CdHgZn6TeSe7 (Cm) | AM05 (remark: doubtful: it includes the strain energy of another functional's geometry) | ΔHf -0.46 eV/atom
GaAlAsSb (Pmm2) | SevenNet-l3i5 (machine-learned potential) | ΔHf -0.28 eV/atom
WPt2 (Immm) | DFT (LDA) (remark: doubtful: it includes the strain energy of another functional's geometry) | ΔHf -0.38 eV/atom
Ca2PtP (Amm2) | DFT (LDA) (remark: doubtful: it includes the strain energy of another functional's geometry) | ΔHf -1.05 eV/atom
Sn4Hg2S3Te3 (Pm) | DFT-HSE06 | ΔHf -0.26 eV/atom
PtNi12Sb3 (P4/mmm) | MACE-MPA-0 (machine-learned potential) | ΔHf -0.12 eV/atom
Pd20Te7 (R-3) | DFT-PBEsol | ΔHf -0.30 eV/atom
ZrTaW4 (P6_3mc) | DFT-HSE06 | ΔHf -0.03 eV/atom
Hf5Zr2N2 (C2/m) | DFT-HSE06 (remark: doubtful: it includes the strain energy of another functional's geometry) | ΔHf -0.79 eV/atom
Cd4HgSeTe4 (P1) | DFT-PBEsol | ΔHf -0.36 eV/atom
TiNiAl2 (Cmcm) | MACE-MPA-0 (machine-learned potential) | ΔHf -0.50 eV/atom
Y4SnTe4 (C2/m) | SCAN+rVV10 (remark: doubtful: it includes the strain energy of another functional's geometry) | ΔHf -1.46 eV/atom
HfZrBr4Cl2 (C2) | rev-vdW-DF2 | ΔHf -1.71 eV/atom
CaNi2Cu4 (I4/mmm) | vdW-DF-cx (remark: doubtful: it includes the strain energy of another functional's geometry) | ΔHf -0.04 eV/atom
Mg2LaAs2 (P-3m1) | DFT (LDA) (remark: doubtful: it includes the strain energy of another functional's geometry) | ΔHf -0.96 eV/atom
TaSn3SSe7 (Pm) | optB88-vdW (remark: doubtful: it includes the strain energy of another functional's geometry) | ΔHf -0.42 eV/atom